DFT results

* (100) CaCoNiGe2 surface in I-4m2, No. 119, 4.0 Å film: HSE06 hybrid DFT (remark: doubtful: it includes the strain energy of another functional's geometry) surface energy γ 1.13 J/m^2
* La3MnGa3Ge2 in P-62m, (10-10) surface, 6.2 Å film: GGA-PBEsol (remark: not the ground state) surface energy γ 1.09 J/m^2
* Zr2TiO6 in P42/mnm, (100) surface, 9.5 Å film: rigid-ion Morse (force field) surface energy γ 2.29 J/m^2
* (10-11) Cu3Si2 surface in R-3m, No. 166, 9.3 Å film: GGA-PBEsol surface energy γ 1.34 J/m^2
* (110) Au4Ag surface in C2/m, No. 12, 10.3 Å film: r2SCAN+SOC (remark: doubtful: it includes the strain energy of another functional's geometry) surface energy γ 1.16 J/m^2
* (100) Zr2IrPtSi2 surface in Pmn21, No. 31, 5.8 Å film: SCAN+rVV10 (remark: doubtful: it includes the strain energy of another functional's geometry) surface energy γ 2.76 J/m^2
* (100) Ta4W surface in I4/m, No. 87, 7.3 Å film: HSE06 hybrid DFT (remark: doubtful: it includes the strain energy of another functional's geometry) surface energy γ 3.23 J/m^2
* (11-20) KBiSTe surface in R3m, No. 160, 6.4 Å film: HSE06 hybrid DFT surface energy γ 0.39 J/m^2
* (11-20) BeZnS2 surface in Cm, No. 8, 7.2 Å film: DFT-LDA (remark: doubtful: it includes the strain energy of another functional's geometry) surface energy γ 0.64 J/m^2
* Ti2AlO5 in Cmcm, (001) surface, 14.5 Å film: r2SCAN meta-GGA surface energy γ 1.63 J/m^2
* (11-20) Cs3K2AuAs2 surface in R-3m, No. 166, 14.9 Å film: HSE06 hybrid DFT (remark: doubtful: it includes the strain energy of another functional's geometry) surface energy γ 0.29 J/m^2
* Pt in Fm-3m, (311) surface, 5.9 Å film: HSE06 hybrid DFT (remark: doubtful: it includes the strain energy of another functional's geometry) surface energy γ 1.78 J/m^2; vs measured: Pt (Fm-3m): mean surface energy = 2.28 J/m² (polycrystal)
* GaAlNSb in Cc, (010) surface, 7.5 Å film: HSE06 hybrid DFT surface energy γ 0.62 J/m^2
* (010) Hg3S2Se surface in Cc, No. 9, 6.3 Å film: GGA-PBEsol surface energy γ 0.25 J/m^2
* (10-10) Zr6CuAs2 surface in P-62m, No. 189, 12.8 Å film: r2SCAN+SOC (remark: doubtful: it includes the strain energy of another functional's geometry) surface energy γ 1.69 J/m^2
* V3W2Mo3 in Immm, (010) surface, 6.5 Å film: r2SCAN meta-GGA surface energy γ 3.22 J/m^2